First-principles data

| Compound | Space group | Case | Functional | Nearest-neighbor N-Se distance (charge state +1) [Å] | Nearest-neighbor N-Se distance (charge state 0) [Å] | Nearest-neighbor N-Zn distance (charge state -1) [Å] |
|---|---|---|---|---|---|---|
| MgZn7Se8 | F-43m | interstitial N, an ordered alloy | HSE06 | 1.72 | 1.83 | 1.92 |